* V_O + 2 H near the a-HfO2/a-SiO2 interface, 5.5 Å into the amorphous SiO2 from interface 1: r2SCAN meta-GGA (remark: one site in one model; the passivant doesn't stay bonded at the defect; its depth differs with its charge; the same calculation in HSE06 missed its lab check) thermodynamic transition level ε(+2/0) relative to the valence band maximum of amorphous HfO2 1.97 eV